First-principles data

1. Br₅ClCsLiTe [P1]: G0W0+BSE binding energy E_b of the lowest-energy direct exciton 1.229 eV, energy of the first bright exciton 3.608 eV, index of refraction at 589 nm (excitons included) 2.013
2. Al₅Ti₂ [C2/m]: r2SCAN electron-phonon coupling strength λ 0.305, electronic MFP λ_e (T = 300 K) 5.935 nm
3. Ag₂CuTaTe₄ [P4̄2m]: PBEsol atomic volume 29.1 A^3/atom
4. Pd₂Ta [Cmcm], +0.8% biaxial strain in the (001) plane: PBEsol+DMFT largest local d moment surviving at long times in the paramagnet 0.021 μ_B, max. d-shell μ_inst 0.814 μ_B, ratio of the quasiparticle effective mass to the band mass 1.016